Q: What does HSE06-D3(BJ)//r²SCAN+rVV10 with a CCSD(T) cluster correction give for the etch step (*O)2SiF2 + MeOH(g) → (*O)SiF2(OCH3) + *OH (MeOH breaking the Si-O back bond; once the site has reacted with 1 HF) on hydroxylated α-cristobalite SiO2(101) (4.9 OH/nm², single silanols) (1.63 nm² cell) (remark: not checked against measurements)?
A: The adsorption energy of the pre-reaction complex (negative if exothermic) is -0.78 eV and the ΔE_rxn from isolated reactants to product is -0.02 eV.